Simulation summary

Mo(110) (clean) vs. a-Ta<sub>2</sub>O<sub>5</sub> (4.7 OH nm⁻²), initial uptake of MoCl5 after the inhibitor butylphosphonic acid (100 Pa; a layer with a one-molecule gap in each cell wherever it stays), precursor gas at 10 Pa by transition-state theory on rev-vdW-DF2//r2SCAN+rVV10 (no better than guessing on published processes) (remark: this method missed its lab check on sticking probabilities; first steps on ideal surfaces, not a film's selectivity; one patch of a glass that a learned potential made; the limits are for a further step that takes 1 s or no time; the slab has a lower form; this approach missed its lab check on selectivity; uptake on Ta2O5 is rough) => lower bound on the orders of magnitude by which uptake is faster on Mo(110) than on Ta<sub>2</sub>O<sub>5</sub> at 250 °C -4.1, upper limit of the common logarithm of the uptake rate on Mo(110) divided by that on Ta<sub>2</sub>O<sub>5</sub>, 250 °C 1.1